Task: estimate the r²SCAN result for Mg3Ag4Al (I4/mmm).
Answer: ratio of absorption cross-section to particle volume for a small sphere suspended in water at wavelengths of 400 to 700 nm 11 μm²/μm³ and ratio of absorption cross-section to particle volume for a small sphere suspended in water at wavelengths of 700 to 1350 nm 5.1 μm²/μm³

Q: What does r2SCAN+rVV10 give for K2CaMgP2 (Ibam)?
A: The electron DOS mass mde is 0.29 mₑ, the CB effective density of states at 300 K is 4e+18 cm^-3, the energy of the next conduction band above the lowest one is 0.51 eV, the hole effective mass is 1.6 mₑ, the hole density-of-states effective mass is 3.1 mₑ and the effective valence band density of states (300 K) is 1.4e+20 cm^-3.